Calculations on TaFeAl$_2$ (space group P3m1, #156) with r2SCAN meta-GGA yield a volumetric mass density of 8.31 g/cm3, an energy relative to the most stable decomposition products of 111 meV/atom, a cohesive energy of 5.18 eV per atom and a density of states at the Fermi level of 0.47 per eV per atom.
With r²SCAN+rVV10, we obtain for Cu2ZnSiTe4 (space group Pmn21) a volumetric mass density of 5.80 g/cm3 and a cohesive energy of 3.30 eV per atom. In experiments on Cu2ZnSiTe4 (tetragonal), the density is 5.795 g/cm³ (from X-ray cell).